Formula & Case & Method & Remark & C_Q(¹⁷O) [MHz] & Electric field gradient asymmetry parameter \\
\hline
underdense amorphous InGaZnO4 of density 4.75 g/cm³ & O atom (bonded to 2 In, 1 Ga and 1 Zn; 2.74 Å from the defect) at an O vacancy holding one H (charge +1; as H on metal; the missing O was bonded to 1 In and 3 Zn; nearest metals Zn at 1.9 Å, In at 1.9 Å, Zn at 2.0 Å, Zn at 3.1 Å and Zn at 3.2 Å) & r2SCAN & such values missed their lab check; a learned potential made the glass & 3.49 & 0.30 \\